First-principles data

crystal & symmetry & method & remark & result \\
\hline
MgPdO3 & P6_322 & SCAN+rVV10 & - & electron effective mass 1.57 m_e \\
Cs5H3F2 & C2/m & PET-MAD-S 1.6 (machine-learned potential) & - & volume 29.7 Å³/atom \\
Mg2Zn3SSe4 & R3m & LDA & doubtful: it includes the strain energy of another functional's geometry & formation energy -0.89 eV/atom \\
Bi2OS2 & P4/nmm & LDA & - & lowest optical phonon at the zone centre (negative if imaginary) 27.78 cm⁻¹ \\